First-principles data

| crystal | case | theory | Mo–O separation at the saddle point for the bond that forms [Å] | Mo–C separation at the saddle point for the bond that breaks [Å] | lower bound on ν_imag of the transition state [cm^-1] | ZPE contribution to the energy of the transition state measured from the separated reactants [eV] |
|---|---|---|---|---|---|---|
| hydroxylated monoclinic HfO2(-111), with 2.3 terminal OH and 2.3 bridging OH per nm² | reaction Mo(CO)6 → Mo(CO)5* + CO, 1.31 nm² cell | r2SCAN+rVV10 | 2.75 | 2.82 | 127 | -0.02 |
| α-cristobalite SiO2(101) with 4.9 single silanols per nm² | reaction Mo(CO)6 → Mo(CO)5* + CO, 1.63 nm² cell | r2SCAN+rVV10 | 2.72 | 2.83 | 112 | -0.03 |